First-principles data

Compound  Symmetry  Theory  g(EF) [per eV per atom]
Ru3Si  No. 123  r²SCAN  0.61
Y2IrPdC  P4/mmm  r²SCAN  0.37
La2RuAgC  No. 123  r²SCAN  0.48
CuSe  Cmcm  r²SCAN+rVV10  0.42
LaZn4Si3  P4/mmm  r²SCAN  0.21
WFe4Zn  F-43m  r²SCAN  0.56
Ti3Fe3N  No. 227  r²SCAN  0.47
LaPt3Si  No. 99  r²SCAN  0.62
Ba4Pt2Bi5  No. 10  r²SCAN+rVV10  0.35
CaPdGa4  No. 63  r²SCAN  0.30
Er2Co3Si5  No. 15  r²SCAN  0.37
Na3InPu3Se8  No. 166  r²SCAN+rVV10  0.57